{"compound": "TiF", "space_group": "R-3m", "method": "r²SCAN+U+rVV10", "volume [Å³/atom]": 13.4}
{"compound": "TlCu(CO3)(OH)", "space_group": "P63/m", "method": "r²SCAN+rVV10 shifted to the HSE06 gap", "onset of direct absorption at 1 per μm [eV]": 4.31, "calculated onset above band gap [eV]": 0.40, "onset of direct absorption at 10 per μm [eV]": 4.57, "direct absorption at 589 nm [per μm]": 0.00, "efficiency of an ideal solar cell 0.5 μm thick by direct absorption [%]": 0.0}
{"compound": "LuCu6O8I", "space_group": "No. 225", "method": "r2SCAN", "field gradient Vzz (O) [×10²¹ V/m²]": -11.0, "field gradient's asymmetry (O)": 0.00, "quadrupole coupling size (O) [MHz]": 6.81, "highest NQR line (O) [MHz]": 2.04}
{"compound": "Pd2InBi", "space_group": "Pbcm", "method": "r2SCAN", "colour CIELAB (L*)": 84, "colour CIELAB (a*)": 1, "colour CIELAB (b*)": 6, "colour CIELAB (C*)": 6}